Q: What does DFT (r2SCAN) give for CaThRh4 (F-43m)?
A: The formation enthalpy is -0.68 eV atom⁻¹.

Q: What does DFT (r2SCAN) give for hexagonal K2PbO3 (P6_3/mcm)?
A: The formation enthalpy is -1.40 eV atom⁻¹.

Q: What does r2SCAN+rVV10 give for beta-MoB2 (R-3m)?
A: The formation enthalpy is -0.46 eV atom⁻¹.
Measurements on MoB2 (phase not stated) find a formation enthalpy of -23 kcal/mol (298 K).

Task: estimate the r2SCAN+rVV10 result for the (22-1) monoclinic HgZn2Se3 surface (Cc).
Answer: surface energy 0.56 J m-2

Task: estimate the hybrid DFT (HSE06) result for brownmillerite-type Ca2Al2O5.
Answer: calculated smallest direct gap 5.31 eV

Q: What does DFT (r2SCAN) give for HoScO3 (Pnma) (remark: 4f moments left out)?
A: The net spin moment is 0.00 μB/atom.

Task: estimate the DFT (r2SCAN) result for tetragonal Ba3Ir2Zn7 (I4/mmm).
Answer: elongation of the equilibrium morphology 1, Wulff shape flatness 1.88, surface area fraction of the dominant form on the equilibrium crystal shape 48 %, weighted surface energy γ̄ (Wulff shape) 0.60 J m-2, ΔEf (5 nm particle) -0.172 eV atom⁻¹ and Wulff shape sphericity Ψ 0.84

Q: What does DFT (r2SCAN) give for the (100) orthorhombic K3SbSeS3 surface (Cmc2_1)?
A: The surface energy is 0.28 J m-2.